Ce1 La3 O4 [Amm2, no. 38], P = 15 GPa by r²SCAN → net magnetic moment μ 0.37 Bohr magnetons per atom
Al1 Fe2 Nb1 [Fm$\bar{3}$m, no. 225], at the lattice parameters of VFe$_{2}$Al by PBEsol → net magnetic moment μ 0.00 Bohr magnetons per atom
Co2 Gd1 Pb9 [P6/mmm, no. 191] by PBE+U → net magnetic moment μ 0.79 Bohr magnetons per atom
Al1 O3 Ti1 [P3m1, no. 156], P = 4.5 GPa by HSE06 → net magnetic moment μ 0.20 Bohr magnetons per atom
Co1 Mn1 O3 [R$\bar{3}$, no. 148], (0001) plane strained biaxially by +1.6% by PBEsol (remark: not the ground state) → net magnetic moment μ 1.18 Bohr magnetons per atom [expt.: unstrained Co1 Mn1 O3 (ilmenite, R-3): saturation moment per atom 0.144 μB (extrapolated to 0 K and infinite field)]
Mn2PCl [Cm], +1.2% biaxial strain in the (001) plane by r²SCAN → net magnetic moment μ 0.00 Bohr magnetons per atom
Al4 Co1 Ir2 Pt1 [Cmmm, no. 65] by r2SCAN+rVV10 → net magnetic moment μ 0.15 Bohr magnetons per atom
Co4 Si4 V1 Zr1 [C2/m, no. 12], at the lattice parameters of Co$_{4}$HfZrSi$_{4}$ by PBEsol → net magnetic moment μ 0.10 Bohr magnetons per atom
Fe1 Ge4 Mn1 [I422, no. 97], (100) plane strained biaxially by +2% by PBE → net magnetic moment μ 0.44 Bohr magnetons per atom
Co2 Fe5 Ni1 Pt2 [P4/mmm, no. 123], +2% [110] uniaxial strain, lateral dimensions fixed by r²SCAN → net magnetic moment μ 1.98 Bohr magnetons per atom
Co1 Ni1 O2 [P2/m, no. 10], (010) plane strained biaxially by -1% by PBE → net magnetic moment μ 0.00 Bohr magnetons per atom
CrGeTe$_{3}$ (chromium germanium telluride), nanosheet, at the lattice parameters of CrSiTe$_{3}$ by RPBE → net magnetic moment μ 0.60 Bohr magnetons per atom
Co2 O5 Sr3 [Immm, no. 71] by PBE+U → net magnetic moment μ 0.00 Bohr magnetons per atom
Co1 K1 O7 V2 [P2/c, no. 13] by r²SCAN → net magnetic moment μ 0.00 Bohr magnetons per atom
NiO [Fm-3m] by PBE (remark: not the ground state; doubtful) → net magnetic moment μ 0.88 Bohr magnetons per atom
Cr1 Cu1 O7 P2 [C2, no. 5] by PBE+U → net magnetic moment μ 0.27 Bohr magnetons per atom